Simulation summary

ZnTe0.5625S0.4375/GaAs, strained to GaAs (110) by HSE06 + SOC (remark: this method failed a lab check: barrier for electrons) => conduction band lineup (GaAs measured from ZnTe0.5625S0.4375) -0.418 eV
Fm-3m Rh(110) on F-43m SiC(110) by r²SCAN+rVV10 with HSE06 band edges (remark: this method failed a lab check: a barrier's change between two metals on one substrate) => n-type Schottky barrier height 0.937 eV, p-type Schottky barrier height 1.29 eV
monoclinic Pd7Se2(10-1)/orthorhombic YGe(001) junction by r²SCAN+rVV10 => interface separation energy 3.08 J/m2, shortest interfacial contact distance 2.41 Å, contact potential difference Φ(Pd7Se2) − Φ(YGe) 1.78 eV
Pnma SnS(100) on R-3m RbTbSe2(10-11) by r²SCAN+rVV10 => interface separation energy 0.271 J/m2, shortest interfacial contact distance 3.12 Å, dipole-induced potential shift at the interface 1.14 eV
cubic AlP(110)/trigonal SrMg2As2(0001) junction by r²SCAN+rVV10 => interface separation energy 0.904 J/m2, shortest interfacial contact distance 2.45 Å, dipole-induced potential shift at the interface 1.57 eV
cubic TiC(100) on monoclinic NdCuS2(110) by r²SCAN+rVV10 with HSE06 band edges (remark: this method failed a lab check: a barrier's change between two metals on one substrate; 4f levels left out) => n-type Schottky barrier height 1.28 eV, p-type Schottky barrier height 0.786 eV
rhombohedral B6As(10-11)/cubic BN(110) junction by r²SCAN+rVV10 => interface separation energy 1.58 J/m2, shortest interfacial contact distance 1.59 Å, dipole-induced potential shift at the interface -0.178 eV
GaAs0.375P0.625/GaP on Al0.1875Ga0.8125P(001) by HSE06 + SOC => conduction band lineup (GaP measured from GaAs0.375P0.625) -0.00274 eV, valence band lineup (GaAs0.375P0.625 measured from GaP) 0.308 eV, calculated band gap of GaAs0.375P0.625 1.90 eV, calculated band gap of GaP 2.21 eV
rock-salt NdN(100)/rhombohedral Al2O3(11-23) junction by r²SCAN+rVV10 => interface separation energy 2.19 J/m2, shortest interfacial contact distance 1.83 Å, dipole-induced potential shift at the interface -0.780 eV
Pm-3m TaIr3(111) on R3m MoS2(0001) by r²SCAN+rVV10 => shortest interfacial contact distance 2.34 Å, dipole-induced potential shift at the interface 0.624 eV
Im-3m Fe(110) on I-42d CuGaSe2(110) by r²SCAN+rVV10 => shortest interfacial contact distance 2.39 Å, dipole-induced potential shift at the interface 0.747 eV
Tb3Al (Pm-3m) by r2SCAN (remark: 4f moments left out; the magnetic order is undecided) => maximum atomic magnetic moment μ_max 0.16 μ_B, Js 0.08 T, abs((N_↑ − N_↓)/(N_↑ + N_↓)) at EF 5 %, magnetic energy difference ΔE = E_other − EFM (lowest-energy other order) 2 meV per magnetic atom
Ti3Sn on amorphous ZrO2 by r²SCAN with HSE06 band edges (remark: a learned potential made the glass; doubtful) => p-type Schottky barrier height 4.09 eV
HfSe2/PtS2 heterobilayer by r²SCAN+rVV10 with HSE06 band edges (remark: this method failed a lab check: barrier for holes) => valence band lineup (PtS2 measured from HfSe2) -1.00 eV
R-3m RbLuS2(0001) on F-43m GaAs(111)B by r²SCAN+rVV10 => interface separation energy 0.529 J/m2, shortest interfacial contact distance 3.45 Å, dipole-induced potential shift at the interface -2.96 eV
PtTe2 on In2Se3-tet by r²SCAN+rVV10 with HSE06 band edges => conduction band lineup (PtTe2 measured from In2Se3-tet) 0.0439 eV
Im-3m Ta(110) on R-3m KNdS2(10-14) by r²SCAN+rVV10 with HSE06 band edges (remark: this method failed a lab check: a barrier's change between two metals on one substrate; 4f levels left out) => n-type Schottky barrier height 0.408 eV, p-type Schottky barrier height 2.66 eV
cubic GeTe(100)/wurtz-stannite Cu2CdSiSe4(010) junction by r²SCAN+rVV10 => interface separation energy 0.328 J/m2, shortest interfacial contact distance 2.41 Å, dipole-induced potential shift at the interface 0.0561 eV
I4mm Pb2ZrTiO6(100) [perovskite (110)] on P42/mnm SnO2(100) by r²SCAN+rVV10 => interface separation energy 2.33 J/m2, shortest interfacial contact distance 2.03 Å, dipole-induced potential shift at the interface -1.64 eV
cubic LaSb(100) on cubic CaF2(111) by r²SCAN+rVV10 with HSE06 band edges (remark: this method failed a lab check: a barrier's change between two metals on one substrate) => n-type Schottky barrier height 2.88 eV, p-type Schottky barrier height 6.62 eV
film of Na(110) on SrHfO3(001) by r²SCAN+rVV10 => vertical distance across the interface 1.69 Å
perovskite GdScO3(001) on cubic RbCl(110) by r²SCAN+rVV10 with HSE06 band edges (remark: 4f levels left out) => valence band lineup (GdScO3 measured from RbCl) 1.79 eV, conduction band lineup (GdScO3 measured from RbCl) 1.78 eV
bcc Li(110)/monoclinic Sr2Ru3O10(100) junction by r²SCAN+rVV10 => interface separation energy 4.08 J/m2, shortest interfacial contact distance 1.70 Å, contact potential difference Φ(Li) − Φ(Sr2Ru3O10) -0.911 eV
hexagonal Cr2AlC(0001)/α-W(111) junction by r²SCAN+rVV10 => interface separation energy 4.94 J/m2, shortest interfacial contact distance 2.22 Å, contact potential difference Φ(Cr2AlC) − Φ(W) 0.370 eV